{"compound": "amorphous ternary oxide containing gallium and zinc in a mole ratio of 5 to 1", "system": "O atom (neighbours Ga at 1.88 Å (which has 4 O), Ga at 1.92 Å (5 O), Zn at 1.93 Å (5 O); 2.4 Å from the defect) at interstitial H (charge -1; as H on metal; nearest metals Ga at 1.7 Å, Ga at 2.0 Å, Ga at 2.5 Å, Zn at 2.9 Å and Ga at 3.1 Å)", "method": "HSE06 ΔSCF on r2SCAN geometries", "remark": "not checked against measurements; a learned potential made the glass; usually not the lowest form at this charge; without the cell's charged background, about 0.2 eV higher per unit of positive charge", "core-level O 1s binding-energy shift (relative to its element's mean in the defect-free film) [eV]": -1.02}
{"compound": "amorphous multicomponent oxide with In, Ga and Zn cations in a mole ratio of 2:1:1", "system": "O atom (neighbours Ga at 2.01 Å (which has 5 O), In at 2.03 Å (4 O), In at 2.27 Å (5 O), In at 2.27 Å (5 O); 2.59 Å from the defect) at an O vacancy (charge 0; the missing O was bonded to 4 In; nearest metals In at 1.7 Å, In at 1.9 Å, In at 2.4 Å, In at 2.7 Å and In at 3.6 Å), 1 eV broadening, energy scale calibrated to ZnO's measured peak", "method": "LAK with a full core hole on r2SCAN geometries", "remark": "such values missed their lab check; a learned potential made the glass", "onset of the O K-edge absorption (where the cross-section reaches 0.25 Mb) [eV]": 531.30, "centroid of the O K-edge absorption (over 528 to 548 eV) [eV]": 538.32, "peak energy of the O K-edge absorption (1st of 3 peaks) [eV]": 532.3, "peak energy of the O K-edge absorption (2nd of 3 peaks) [eV]": 534.8, "peak energy of the O K-edge absorption (3rd of 3 peaks) [eV]": 537.5}
{"compound": "vapor-phase conversion of RhCl(PF₃)₂ into RhH(SiH₃)Cl(PF₃)₂ via SiH₄ oxidative addition", "method": "PW6B95-D3(BJ)//ωB97X-D3(BJ)", "remark": "the same calculation in ωB97M-V missed its lab check on transition metals' reaction enthalpies", "reaction enthalpy at 298 K [kJ/mol]": -77.5}
{"compound": "amorphous multicomponent oxide with In, Ga and Zn cations in a mole ratio of 1:1:4", "system": "Zn atom (bonded to 4 O; 3.97 Å from the defect) at an O vacancy holding two H (charge 0; as two H on metals; the missing O was bonded to 4 Zn; nearest metals Zn at 1.9 Å, Zn at 2.0 Å, Zn at 2.1 Å, Zn at 2.1 Å and Zn at 3.7 Å)", "method": "r2SCAN", "remark": "such values missed their lab check; a learned potential made the glass; includes a lasting rearrangement of the glass", "quadrupole coupling C_Q of ⁶⁷Zn [MHz]": 25.2, "field-gradient asymmetry η": 0.65}
{"compound": "amorphous ternary oxide containing indium and zinc in a mole ratio of 1 to 3", "system": "In atom (neighbours O at 2.03, 2.08, 2.09 and 2.11 Å; nearest metal Zn at 2.98 Å; 2.65 Å from the defect) at interstitial H (charge 0; as H on metal; nearest metals Zn at 1.7 Å, Zn at 1.9 Å, In at 2.1 Å, In at 2.7 Å and Zn at 3.1 Å)", "method": "HSE06 on r2SCAN geometries", "remark": "a learned potential made the glass; the structure isn't a minimum in HSE06; this form is never the stable one in HSE06", "net s spin on the atom (in its PAW sphere) [electrons]": -0.002, "net p spin on the atom (in its PAW sphere) [electrons]": -0.003, "net d spin on the atom (in its PAW sphere) [electrons]": -0.001}
{"compound": "hydroxylated (1̄11)-oriented monoclinic HfO₂ surface with 2.3 × 10¹⁴ terminal and 2.3 × 10¹⁴ bridging OH per cm²", "system": "gain peak (mostly the bend of CH bonded to two C; the 3rd highest in wavenumber of 3 such) in the infrared difference spectrum (after less before, reacting groups only, field normal to the surface, 20 cm-1 line width) of the step OH* + aniline → NHPh* + H2O, 1.3 nm² cell", "method": "r2SCAN+rVV10", "remark": "such values missed their lab check in r2SCAN+rVV10; the product may have lower forms", "harmonic wavenumber [cm-1]": 1343}
{"compound": "β-ZrF₄(1̄11) slab", "system": "reaction Zr* + 4 F* + PMe3(g) → Zr vacancy + ZrF4(PMe3)(g) at a top Zr atom (originally bonded to 6 F), 1.80 nm² cell", "method": "rev-vdW-DF2//r2SCAN+rVV10", "remark": "not checked against measurements", "overall reaction energy per atom removed [eV]": 1.23}
{"compound": "F on O's site in amorphous In-Ga-Zn oxide (In:Ga:Zn = 2:1:3)", "system": "at an O site originally bonded to In at 2.05 Å, Zn at 2.16 Å, In at 2.28 Å, In at 2.29 Å, Fermi level at the conduction band minimum, against ½F2 and ½O2", "method": "r2SCAN", "remark": "a learned potential made the glass; not checked against measurements; one site in one model; the ion has left its site, so it's more like an interstitial near a neutral vacancy; in a larger cell the conduction band may take its electrons", "formation energy (charge -1) [eV]": 1.39}
{"compound": "bare Mo(110)", "system": "Mo(CO)6 adsorbed on a full inhibitor layer of C6H6 (bound by C6H6 → C6H5* + ½ H2; 2.6 per nm²), 1.54 nm² cell", "method": "r2SCAN+rVV10", "remark": "not checked against measurements; it binds more strongly between the inhibitors", "molecular adsorption energy (negative if bound) [eV]": -0.57}
{"compound": "carborundum", "space_group": "F4̄3m", "system": "titanium replacing silicon at the intrinsic stacking fault on the (111) plane, charge 0, relative to its site in the bulk", "method": "HSE06 on r2SCAN geometries (VASP)", "remark": "not checked against measurements", "site energy (0.3 Å from the fault's middle towards the cation face, in hexagonal stacking) [eV]": -0.097, "site energy (2.2 Å from the fault's middle towards the anion face, in hexagonal stacking) [eV]": -0.013, "site energy (2.8 Å from the fault's middle towards the cation face, in cubic stacking) [eV]": -0.093}
{"compound": "Cu(hfac)2 adsorbed on Al-terminated θ-CuAl2(001) precovered with 1.1 hfac per nm²", "system": "1.83 nm² cell, hfac: hexafluoroacetylacetonate", "method": "optB88-vdW//rev-vdW-DF2", "remark": "the same calculation in rev-vdW-DF2 missed its lab check on clean surfaces; the surface itself rearranges; the layer rearranges into a higher form than its reference, and a lower one may exist", "adsorption energy (negative if bound) [eV]": -6.36}
{"compound": "2×1-reconstructed (100) face of silicon with each row consisting of identically oriented NH₂–Si–Si–H dimers", "system": "band of the scissor of NH2 bonded to Hf and Si (one mode per cell) at the reacting site after the step N-H* + HfCl4 → N-HfCl3* + HCl, 1.2 nm² cell", "method": "PBEsol", "remark": "not checked against measurements; the product may have lower forms; rough, from few k-points", "infrared intensity (per cell, summed over both in-plane directions) [km/mol]": 70}
{"compound": "Zn-site-doped ZnO (P63mc, [Si]/([Si]+[Zn]) = 2.78%, N_Si = 1.2×10²¹ cm⁻³)", "system": "periodic array of neutral dopants, at the undoped r2SCAN lattice, no spin-orbit coupling", "method": "r2SCAN", "remark": "not checked against measurements", "shift of the valence band edge on doping (aligned at the host's cores) [eV]": -0.017, "spectral weight kept by the valence band edge [%]": 81, "share of the valence band edge on Si [%]": 0.0, "shift of the conduction band edge on doping (aligned at the host's cores) [eV]": -0.123, "spectral weight kept by the conduction band edge [%]": 98, "share of the conduction band edge on Si [%]": 1.0}
{"compound": "Si DB (back bonds: 2 Ge, 1 Si) near the HfO₂/SiO₂/Si₀.₇₅Ge₀.₂₅(001) interface (Si₀.₇₅Ge₀.₂₅ pseudomorphic to Si)", "system": "0.6 Å into the Si0.75Ge0.25 from interface 4, the lower (001) face of Si0.75Ge0.25 against SiO2, total charge 0, reaction: Si• + HCl → Si-Cl + H", "method": "LC-ωPBE", "remark": "one path at one site in one model; the released atom ends up bonded, not free; not checked against measurements", "energy of the initial state relative to the neutral dangling bond alone and HCl in the gas [eV]": 1.32, "energy of the final state relative to the neutral dangling bond alone and HCl in the gas [eV]": 1.08, "reaction energy from separated reactants to separated products [eV]": 1.36}
{"compound": "shorted metal-ferroelectric-metal structure of Pca2_1 Hf₀.₅Zr₀.₅O₂(111) with Ru(0001) as top and bottom electrodes", "system": "6 cation planes thick, ordered alloy, hcp Ru strained to fit the film, abrupt single-domain model, polarization counted from cubic fluorite, with 1/4 O removed for each outermost cation at its top interface, at the top electrode", "method": "PBEsol on r2SCAN+rVV10 geometries", "remark": "the same calculation in r2SCAN+rVV10 missed its lab check; includes any change in the interface's bonding", "change in the electron barrier on polarization switching (pointing away from the electrode minus toward it) [eV]": -0.18}
{"compound": "InGaZnO4", "space_group": "P2/m", "system": "interstitial H next to interstitial O, with its cations ordered, net spin 1 μB at charge +2 and 0 μB at charge +1, in a metastable form at charge +1", "method": "HISS + one-dimensional multiphonon theory with HSE06 coupling", "remark": "the pair isn't bound at some charges; one vibration describes it poorly; other routes probably dominate; such values missed their lab check badly, and real capture can be far faster", "direct multiphonon capture cross-section at 300 K (electron capture at charge +2) [cm²]": 1.2e-22}
{"compound": "gas-phase reaction BH2F → BF + H2", "method": "ωB97M-V//PBE0-D3(BJ)", "remark": "this method missed its lab check on main-group barriers", "activation enthalpy at 298 K (one step) [kJ/mol]": 396.0}
{"compound": "adsorbed Al atom on the Al termination of D0_22-ordered Al₃Nb(110)", "system": "ideal cut, lowest-energy termination", "method": "r2SCAN", "remark": "not checked against measurements", "Vineyard attempt frequency (across [-110]) [THz]": 7.5, "magnitude of the saddle's imaginary frequency (across [-110]) [THz]": 1.6}
{"compound": "the Σ51 (117)[1-10] symmetric tilt grain boundary in diamond-cubic C", "method": "r2SCAN", "remark": "from thin grains and few k-points, so it can be tenths of an eV off; a lower structure may exist; the cell has a built-in field", "highest occupied level relative to the bulk valence band maximum [eV]": -0.38, "lowest empty level relative to the bulk conduction band minimum [eV]": -0.70}
{"compound": "niobium aluminum nitride Nb₃Al₂N", "space_group": "P4₁32", "system": "r2SCAN structure", "method": "r2SCAN + SOC", "mean Fermi velocity [×10⁵ m/s]": 2.59}
{"compound": "B in place of one Si atom 5.1 Å below the Si-terminated PtSi(011) surface", "system": "axes b < a < c", "method": "RPBE on rescaled rev-vdW-DF2 geometries", "remark": "the same calculation in rev-vdW-DF2 missed its lab check on pure metals", "substitution energy (B taken from gaseous BH3 minus 3/2 H2, Si returned to solid Si) [eV]": 0.56}
{"compound": "amorphous multicomponent oxide with In, Ga and Zn cations in a mole ratio of 2:3:1", "system": "O atom (bonded to 1 In and 2 Ga; 3.36 Å from the defect) at interstitial H (charge -1; as a hydroxyl; nearest metals Ga at 2.5 Å, In at 2.5 Å, Ga at 2.6 Å, Ga at 3.0 Å and Ga at 3.0 Å)", "method": "LAK on r2SCAN geometries", "remark": "such values missed their lab check; a learned potential made the glass; it may ionize in a larger cell; metals trap two of the electrons, and in HSE06 such forms are almost never as stable as charge +1", "quadrupole coupling C_Q of ¹⁷O [MHz]": 5.46}
{"compound": "C₂H₅ on the mixed nitrogen/titanium-terminated TiN (100) surface", "method": "rev-vdW-DF2", "net Bader charge on the adsorbate [e]": -0.53, "work function change on adsorption (one adsorbate per 1.07 nm²) [eV]": 0.39, "highest harmonic wavenumber of the adsorbate [cm-1]": 2958}
{"compound": "gas-phase dissociation TaCl4(NHtBu) → TaCl4 + NHtBu", "method": "ωB97M-V//ωB97X-D3(BJ)", "remark": "not checked against measurements", "bond dissociation energy at 0 K [eV]": 3.38}
{"compound": "gaseous Ru(dmae)2", "system": "name: bis(2-dimethylaminoethoxo)ruthenium", "method": "ωB97M-V//ωB97X-D3(BJ)", "remark": "a ground state's spin is unsure", "Ru 4d share of the orbital emptied by vertical ionization [%]": 89, "Ru 5s share of the orbital emptied by vertical ionization [%]": 4, "root-mean-square radius of the orbital emptied by vertical ionization [Å]": 1.2}
{"compound": "the gas-phase ion-pair formation e⁻ + dmap → CH2NMe2⁻ + MeCHO⁺ + e⁻", "system": "parent molecule: 1-dimethylamino-2-propoxyl radical", "method": "B2GP-PLYP-D3(BJ)//ωB97X-D3(BJ)", "remark": "not checked against measurements", "thermochemical threshold energy at 0 K [eV]": 10.36}
{"compound": "ruthenium monoaluminide", "space_group": "Pm3̄m", "system": "freestanding 0.78 nm (111) film, 9 atomic layers, both faces Al-terminated, with 6.5 F atoms/nm² adsorbed in an ordered layer on the top face", "method": "PBEsol on rescaled r2SCAN geometries", "remark": "not checked against measurements", "adsorption energy per F atom (against ½ F2, negative if bound, without zero-point energy) [eV]": -4.05}
{"compound": "β-Si₃N₄(0001) with 6.0 × 10¹⁴ cm⁻² OH and 6.0 × 10¹⁴ cm⁻² NH", "system": "reaction Ru(tmm)(CO)3 → Ru(tmm)(CO)2* + CO (Ru(tmm)(CO)3 = tricarbonyl(trimethylenemethane)ruthenium) at a full inhibitor layer of (dimethylamino)trimethylsilane (bound by SiMe3(NMe2) + H* → SiC3H9* + C2H7N; 2.0 per nm²), less one molecule per cell,, 1.50 nm² cell", "method": "HSE06-D3(BJ)//r2SCAN+rVV10", "remark": "not checked against measurements; an unconfirmed saddle; the slab has a lower form", "transition-state energy (relative to the separated reactants) [eV]": 0.98, "activation barrier (from the adsorbed state) [eV]": 1.71, "shift of the transition-state energy by the inhibitor (inhibited less uninhibited surface, each at its best site) [eV]": -0.16}
{"compound": "isolated slab of 5 cation layers cleaved from bulk Fm-3m fluorite CeO₂ parallel to (110)", "system": "bare", "method": "r2SCAN+rVV10", "remark": "not checked against measurements", "mean cation Bader charge in cation layer 1 (counted from the surface, mean of both faces) [e]": 2.31, "mean cation Bader charge in cation layer 2 (counted from the surface, mean of both faces) [e]": 2.38, "mean cation Bader charge in cation layer 3 (counted from the surface, mean of both faces) [e]": 2.38}
{"compound": "wurtzite Al0.67Sc0.33N with Hf on 2.08% of the cation sites and C on 2.08% of the anion sites", "system": "stress-free, one quasi-random Al31Sc16HfCN47 cell", "method": "r2SCAN+rVV10", "effective coordination number of N": 3.8, "mean bond length of N [Å]": 1.954, "effective coordination number of C": 4.2, "mean bond length of C [Å]": 1.997}
{"compound": "perovskite SrTiO3 with 1 La for Sr and 1 Al for Ti in 4 formula units", "system": "lowest arrangement found, (001) film clamped to the lattice of SrRuO3, space group P1", "method": "r2SCAN+rVV10", "remark": "not checked against measurements; for one orientation of the dopants", "mean bond length of Sr [Å]": 2.732, "shortest bond of Sr [Å]": 2.577, "effective coordination number of Sr": 11.3, "largest displacement of Sr from its ideal site [Å]": 0.07, "mean bond length of La [Å]": 2.675, "shortest bond of La [Å]": 2.551}
{"compound": "amorphous Al2SiO5", "system": "one Ar atom", "method": "r2SCAN+rVV10", "remark": "not checked against measurements; a learned potential made the glass; in some cells counted from a lower form of the glass", "solution energy at the lowest site (from the free gas, negative if bound, median over 5 cells) [eV]": 0.27, "solution energy at the lowest site with zero-point energy (from the free gas, negative if bound, median over 5 cells) [eV]": 0.29}